ZrPd14Au (P4/mmm), neutral Zr-on-Pd antisite (site 5 of 5), 32-atom cell, from the pure elements | r²SCAN | E_f: -3.02 eV
HgZnSeTe (P3m1), neutral Zn vacancy (next to 3 Se and 1 Te), 32-atom cell, from the pure elements | LDA | E_f: 2.01 eV
MoIr6Rh (P-6m2), B_i^{×}, 24-atom cell, chemical potentials of the pure elements | r²SCAN+D3(BJ)-ATM | E_f: 1.52 eV
Sc4Sn3 (I-43d), neutral Sc interstitial, 28-atom cell, Sn-rich | MACE-MPA-0 (machine-learned potential) | E_f: 3.34 eV
FeAl2 (Fd-3m), v_Al^{×} (12-fold site), 24-site supercell, μ_Al at the Al-rich limit | r²SCAN | E_f: 2.16 eV
IrPt2Ni3Al6 (P4mm), v_Pt^{×} (next to 8 Al, 1 Ni and 5 Pt), 48-atom cell, chemical potentials of the pure elements | GGA-PBEsol | E_f: 1.42 eV
GaAl6As7 (I-4m2), H_i^{×}, 28-atom cell, chemical potentials of the pure elements | HSE (remark: doubtful: it includes the strain energy of another functional's geometry) | E_f: 2.13 eV
Si7Ge2Sn5 (P1), neutral Sn vacancy (site 1 of 5), 42-atom cell, from the pure elements | SG4 (remark: doubtful: it includes the strain energy of another functional's geometry) | E_f: 1.61 eV
HfZrAl4 (F-43m), neutral Zr vacancy, 24-atom cell, from the pure elements | MS-B86bl | E_f: 3.27 eV
SbTeBr (C2/m), v_Br^{×}, 36-atom cell, chemical potentials of the pure elements | rVV10 | E_f: 2.27 eV
RuFeP4 (P2/m), v_Fe^{×}, 24-atom cell, chemical potentials of the pure elements | r²SCAN | E_f: 3.79 eV
In4GaAl2As7 (R3m), F_i^{×}, 42-atom cell, chemical potentials of the pure elements | HSE (remark: doubtful: it includes the strain energy of another functional's geometry) | E_f: -2.00 eV